Calculated properties

| Formula | Space group | Theory | Share of the density of states projected onto magnetic ions at the poorer edge of that gap [%] |
|---|---|---|---|
| Mg2 Mn3 O8 | P6_3mc | PBEsol+DMFT at 600 K | 57 |
| O4 Ru1 Zn1 | P2/c | r2SCAN+DMFT at 600 K | 0.00 |
| Al1 Fe1 O3 | R-3 | PBEsol+DMFT at 600 K | 48 |
| Mg3 Ni1 O4 | Pm-3m | r2SCAN+DMFT at 600 K | 41 |
| rock-salt MnO | - | PBEsol+DMFT at 600 K | 0.00 |
| B4 Cr1 Gd1 | Pbam | PBEsol+DMFT at 600 K | 0.00 |
| Mg3RuO6 | R-3 | r2SCAN+DMFT at 600 K | 0.00 |
| beta-Fe2O3 | - | PBEsol+DMFT at 600 K | 40 |